{"compound": "Nb in place of one Rh atom in the top plane of the Rh(110) surface", "method": "rev-vdW-DF2", "height of Nb above the clean surface's top atoms [Å]": 0.00, "displacement of Nb from the lattice site [Å]": 0.00, "distance from Nb to the nearest Rh [Å]": 2.55, "Bader charge of Nb [e]": 1.22, "largest displacement of a host atom [Å]": 0.05}
{"compound": "interstitial H in a non-crystalline In-Sn-Zn mixed oxide (In:Sn:Zn = 1:1:1 by moles of metal)", "system": "150-atom supercell, sample 2, EF at the CBM, referenced to ½H2", "method": "HISS", "remark": "a learned potential made the glass; not checked against measurements", "formation energy at the most stable site (charge +1) [eV]": -1.55, "formation energy at the most stable site (charge -1, counting only the hydride at -1) [eV]": 0.42}
{"compound": "baddeleyite (ZrO2)", "system": "N substitutional on O next to a F substitutional on O (N_O–F_O), charge -1, spin 1/2, on the O site with 4 Zr at a mean 2.21 Å and the O site with 3 Zr at a mean 2.09 Å, about C1 symmetry, nucleus: Zr with 7 O at 2.05 to 2.30 Å, 3.3 Å from the atom with the most spin", "method": "PBEsol on HSE06 geometries", "remark": "not checked against measurements", "quadrupole coupling eQVzz/h of ⁹¹Zr [MHz]": -20.4}
{"compound": "interstitial C atom beneath the Ru(10-11) surface", "system": "energetically most favourable site up to 2.15 Å into the slab, at 1.5 C atoms per square nanometre", "method": "rev-vdW-DF2", "vibrational frequency of C in the fixed host (lowest of three modes) [cm⁻¹]": 322, "vibrational frequency of C in the fixed host (middle of three modes) [cm⁻¹]": 375, "vibrational frequency of C in the fixed host (highest of three modes) [cm⁻¹]": 701}
{"compound": "non-crystalline In–Ga–Zn oxide with [In]:[Ga]:[Zn] = 2:1:3", "system": "O atom (bonded to 2 In and 2 Zn; 3.60 Å from the defect) at an O vacancy holding one H (charge +1; as H on metal; the missing O was bonded to 3 In and 1 Zn; nearest metals In at 2.0 Å, In at 2.1 Å, Zn at 2.5 Å, In at 2.6 Å and Zn at 3.2 Å)", "method": "HSE06 on r²SCAN geometries", "remark": "such values missed their lab check; a learned potential made the glass", "quadrupole coupling C_Q of ¹⁷O [MHz]": -1.69}
{"compound": "aminated (001)-oriented monoclinic HfO2 with surface densities of 3.8 nm⁻² for bridging NH2 and 3.8 nm⁻² for bridging OH", "system": "surface N atom (bonded to 2 H, and to C of the adsorbate; donating an H bond to O; 1.7 Å above the adsorbate-free surface's top heavy atom) beside reacted W(CO)6 (turned into C6H2NO6W (with NH2 from the slab, on Hf)), at a coverage of 0.95/nm²", "method": "r²SCAN ΔSCF on r²SCAN+rVV10 geometries", "remark": "its lab check passed, but had no case like this; the surface is metastable, as it has a lower form; other products may be lower", "core-level N 1s binding energy (from the vacuum level of the adsorbate-free surface, calibrated to one measured line) [eV]": 404.30}
{"compound": "a free-standing (001) film of 6 cation layers cut from polar orthorhombic (Pca21) Hf0.5Zr0.5O2", "system": "polar axis c, Hf and Zr in alternate planes, 1×2 cell, with 2 × (OH⁻ added on the positive face and H⁺ added on the negative face), doped with 1 Ba for Hf and 1 O vacancy per 53 Å² cell, dopants in the outermost cation layer at the polarization's negative face", "method": "LDA on r²SCAN+rVV10 geometries", "remark": "not checked against measurements", "solution energy (taking up rock-salt BaO and giving off monoclinic HfO2) [eV per Ba]": -2.217}
{"compound": "amorphous InGaZnO4 cooled from the melt at 270 K/ps", "system": "O atom (of a hydroxyl; neighbours Zn at 2.04 Å (which has 6 O), Zn at 2.06 Å (4 O), In at 2.24 Å (6 O); H at 0.975 Å; 0.98 Å from the defect) at interstitial H (charge +1; as a hydroxyl; nearest metals Zn at 2.4 Å, Zn at 2.5 Å, Ga at 2.6 Å, In at 2.8 Å and Zn at 2.8 Å), broadened by 1 eV, energy scale aligned to the experimental peak of ZnO", "method": "r²SCAN with a full core hole", "remark": "such values missed their lab check; a learned potential made the glass; includes a lasting rearrangement of the glass", "onset of the O K-edge absorption (where the cross-section reaches 0.25 Mb) [eV]": 533.99, "centroid of the O K-edge absorption (over 528 to 548 eV) [eV]": 539.31, "peak energy of the O K-edge absorption (the only peak) [eV]": 536.3}
{"compound": "Mo5Si3-on-Mo5Si3(110) thermal ALD (Si-terminated starting surface, MoO2Cl2 pulse, then SiCl4 pulse, then H2 pulse)", "system": "doses: 10 Pa for 2 s then 100 Pa for 10 s then 100 Pa for 10 s, with 5 s purges", "method": "a mean-field microkinetic model on optB88-vdW//rev-vdW-DF2 (worse than guessing on published processes)", "remark": "this model missed its lab check; saturation is unsure, as dense layers rebuild the surface; no growth of Mo5Si3, with solid SiO2 favoured; that may be false, as this functional puts deposition too far uphill", "net Mo growth per cycle (400 °C) [atoms/nm²]": 0.00, "net Si growth per cycle (400 °C) [atoms/nm²]": 0.00}
{"compound": "clean (110) face of GaAs", "system": "reaction PH3(g) → PH2* + H* (dissociative adsorption; PH2 goes to the Ga atom and H to the N atom) at two bonded surface atoms (bare Ga and bare N), 1.35 nm² simulation cell", "method": "HSE06-D3(BJ)//r²SCAN+rVV10", "remark": "r2SCAN+rVV10 missed its lab check on barriers", "activation barrier (from the adsorbed state) [eV]": 1.02, "transition-state energy (relative to the separated reactants) [eV]": 0.07, "reverse barrier [eV]": 1.86}
{"compound": "amorphous In-Ga-Zn oxide (In:Ga:Zn = 1:4:1)", "system": "O atom (bonded to 1 In, 2 Ga and 1 Zn; 3.99 Å from the defect) at interstitial H (charge -1; as H on metal; nearest metals Ga at 1.7 Å, Zn at 1.9 Å, Zn at 2.6 Å, Ga at 3.1 Å and Ga at 3.3 Å)", "method": "LAK on r²SCAN geometries", "remark": "such values missed their lab check; a learned potential made the glass; usually not the lowest form at this charge", "quadrupole coupling C_Q of ¹⁷O [MHz]": 2.23}
{"compound": "cyclo[CCCHCHCH]/θ-CuAl2(101), Al/Cu termination", "method": "rev-vdW-DF2", "shortest bond from adsorbate C to surface Al [Å]": 1.98, "shortest bond from adsorbate C to surface Cu [Å]": 2.13, "longest C-C bond length within the adsorbate [Å]": 1.49, "longest C-H bond length within the adsorbate [Å]": 1.10}
{"compound": "wurtzite-phase Al0.67Sc0.33N (0001) layer between two grounded Ti-terminated TiN (111) contacts", "system": "8 cation planes thick, ordered alloy with zigzag chains of the rarer cation, rock-salt TiN strained to fit the film, single domain, with Y in place of all the outermost cations at its top interface, polarized away from the top interface, planes counted from the interface that the polarization points away from", "method": "r²SCAN+rVV10", "remark": "not checked against measurements; the electrode is strained by up to 5.6%", "mean cation Bader charge in cation plane 1 [e]": 1.68, "mean cation Bader charge in cation plane 2 [e]": 2.16, "mean cation Bader charge in cation plane 3 [e]": 2.22, "mean cation Bader charge in cation plane 4 [e]": 2.23, "mean cation Bader charge in cation plane 5 [e]": 2.23, "mean cation Bader charge in cation plane 6 [e]": 2.22}
{"compound": "the reaction CH3CH2OH* → CH3CHOH* + H* on Mo(110) precovered with 4.5 N(CH3)2 per nm²", "system": "1.12 nm² cell", "method": "r²SCAN+rVV10//rev-vdW-DF2", "remark": "the same calculation in rev-vdW-DF2 missed its lab check on clean surfaces' barriers; the layer rearranges into a higher form than its reference, and a lower one may exist; it binds differently on the clean surface", "energy of the transition state less that on the clean surface, both relative to the gas [eV]": 0.78}
{"compound": "yttrium-doped wurtzite AlN (25% of cation sites) with dopants only in alternate basal planes", "system": "σ = 0, Al36Y12N48 cell, uniform +P → layered hexagonal → −P switching", "method": "r²SCAN+rVV10", "spontaneous polarization (half the charge switched along c) [μC/cm²]": 116.9, "mean travel of the anions relative to the cations [Å]": 1.200, "effective charge of an anion over its travel [e]": -2.94}
{"compound": "AlN (wurtzite), Hf content 6.25% of cation sites, compensating cation vacancies 2.08% of cation sites", "system": "(0001) film, equibiaxial strain +1%, one SQS realization (Al44Hf3N48), lowest unconstrained path found for polarization switching in 48 f.u.", "method": "HSE06 on r²SCAN+rVV10 geometries", "remark": "not checked against measurements", "switching barrier [meV per formula unit]": 74.5}
{"compound": "amorphous Al2O3 (bare surface)", "system": "etch step *OH + *OH → *O + H2O(g) (H2O forming from OH and a neighbouring OH; once the site has reacted with 2 HF), at a site with one O that starts bonded to H at 0.97, Al at 1.86 and Al at 1.87 Å, whose 0.97 Å bond breaks, 1.11 nm² cell", "method": "HSE06-D3(BJ)//r²SCAN+rVV10", "remark": "not checked against measurements; includes a rearrangement after desorption; one patch of a glass that a learned potential made", "desorption energy of the gaseous product [eV]": 0.45}
{"compound": "gas-phase reaction MoO2Cl2 + CH3C(O)OH → MoO2(CH3C(O)O)Cl + HCl", "method": "transition-state theory with Eckart tunneling on ωB97M-V//ωB97X-D3(BJ)", "remark": "this method missed its lab check on rates", "log10 of the reaction probability per collision (100 °C, high-pressure limit)": -8.3, "log10 of the reaction probability per collision (200 °C, high-pressure limit)": -7.7, "log10 of the reaction probability per collision (300 °C, high-pressure limit)": -7.4, "log10 of the reaction probability per collision (400 °C, high-pressure limit)": -7.1}
{"compound": "thermal ALD of CoSi2 on Co/Si-terminated CoSi2(110) from Co(CH2CHCH2)(CO)3, then Si2H6", "system": "doses: 10 Pa for 2 s then 100 Pa for 10 s, with 5 s purges", "method": "a mean-field microkinetic model on optB88-vdW//rev-vdW-DF2 (worse than guessing on published processes)", "remark": "this model missed its lab check; the model has no sink for the precursor's carbon, so any that stays limits growth; no growth of CoSi2, with solid C favoured; that may be false, as this functional puts deposition too far uphill", "net Co growth per cycle (200 °C) [atoms/nm²]": 0.00, "net Si growth per cycle (200 °C) [atoms/nm²]": 0.00, "net Co growth per cycle (300 °C) [atoms/nm²]": 0.00, "net Si growth per cycle (300 °C) [atoms/nm²]": 0.00}
{"compound": "gas-phase reaction Ru(EtCp)(dmpd) + SiH(NH2)3 → RuH(EtCp) + Si(NH2)3(CH(C(CH2)(CH3))2)", "system": "second reactant: a molecular model of a hydride on nitride; surface modeled: silicon nitride; dmpd: 2,4-dimethylpentadienyl", "method": "PBE0-D3(BJ)//ωB97X-D3(BJ)", "remark": "not checked against measurements; DFT didn't confirm the whole path; the saddle lies below the separated products; part of the path wasn't followed, so the barrier may be higher", "transition-state enthalpy at 298 K (relative to the separated reactants, singlet path) [kJ/mol]": 120.2}
{"compound": "alpha-cristobalite SiO2 (101) surface carrying 4.9 × 10¹⁴ single silanols/cm²", "system": "band of the antisymmetric C-H stretch of CH3 bonded to N (the lower in wavenumber of 2 such; 5 modes per cell) at the reacting site after the step B-O-H* + Hf(NMe2)4 → B-O-Hf(NMe2)3* + HNMe2 (earlier: BCl3 binds at O-H and loses Cl as HCl, then H2O replaces the grafted group's Cl with OH, releasing HCl (twice)), slab model with a cell area of 1.6 nm²", "method": "rev-vdW-DF2", "remark": "not checked against measurements; the product may have lower forms", "infrared intensity (per cell, field normal to the surface) [km/mol]": 62}
{"compound": "2H-AlN", "system": "Zn substitutional on Al next to a Ga substitutional on Al (Zn_Al–Ga_Al), charge 0, spin 1/2, about Cs symmetry, nucleus: N with 4 Al at 1.89 to 1.90 Å, 2.92 Å from the atom with the most spin, mean of 2 alike", "method": "HSE", "isotropic ¹⁴N hyperfine coupling a [MHz]": 2.54, "axial ¹⁴N hyperfine coupling b (A∥ = a + 2b) [MHz]": 2.48, "quadrupole coupling eQVzz/h of ¹⁴N [MHz]": 0.27, "field-gradient asymmetry η": 0.25, "net spin on the atom (in its Voronoi cell) [electrons]": 0.043, "net s spin on the atom (in its PAW sphere) [electrons]": 0.002}
{"compound": "an adlayer of atomic N on Al-terminated Ni2Al3(10-11)", "system": "1.21 nm² cell", "method": "RPBE//rev-vdW-DF2", "remark": "not checked against measurements", "mean formation energy per adsorbate (0.8 per nm², against N2(g)) [eV]": -1.66, "mean formation energy per adsorbate (2.5 per nm², against N2(g)) [eV]": -1.60, "mean formation energy per adsorbate (4.1 per nm², against N2(g)) [eV]": -1.52, "mean formation energy per adsorbate (12.4 per nm², against N2(g)) [eV]": -0.91}
{"compound": "1T-HfS2", "space_group": "P-3m1", "system": "Be on Hf's site", "method": "HSE", "distance from the Be atom to its nearest neighbour, S (charge 0) [Å]": 2.09, "displacement of the Be atom from the lattice site (charge 0) [Å]": 0.95, "distance from the Be atom to its nearest neighbour, S (charge -2) [Å]": 2.05, "displacement of the Be atom from the lattice site (charge -2) [Å]": 1.12}